According to r2SCAN, ScPd2AuZn2 [P-3m1] has an energy of formation of -0.61 eV per atom.
At the r2SCAN level, CaAgGa2 [Pnma] shows an energy of formation of -0.45 eV per atom.
According to r2SCAN, Ag8Ga2Al3 [C2/m] has an energy of formation of 0.03 eV per atom.
At the r2SCAN level, RhAl6 [Cmcm] shows an energy of formation of -0.35 eV per atom.
According to r²SCAN+rVV10, CsTl2PuI6 [P1] has an energy of formation of -1.18 eV per atom.
According to r²SCAN+rVV10, Tl2InPaCl8 [P2/m] has an energy of formation of -1.61 eV per atom.
According to r2SCAN, Ca2InTaO6 [C2/m] has an energy of formation of -2.95 eV per atom.
At the r2SCAN level, Hf3Pt12In [P4/mmm] shows an energy of formation of -1.00 eV per atom.
According to r2SCAN, RbNa3SnO4 [I41/a] has an energy of formation of -1.70 eV per atom.
At the r2SCAN level, ZrRhPtGa [I-4m2] shows an energy of formation of -0.96 eV per atom.
At the r2SCAN level, Ba3Cu2Ge4 [C2/m] shows an energy of formation of -0.53 eV per atom.
According to r²SCAN+rVV10, Al2S2ICl [Cm] has an energy of formation of -1.24 eV per atom.
At the r2SCAN level, Mg5ZnAl2 [Cmcm] shows an energy of formation of 0.02 eV per atom.
At the r²SCAN+rVV10 level, Na3CeSc3Se8 [R-3m] shows an energy of formation of -1.81 eV per atom.
At the r2SCAN level, YCo4In6 [C2] shows an energy of formation of -0.11 eV per atom.
According to r²SCAN+U, maricite NaFePO4 has an energy of formation of -2.30 eV per atom.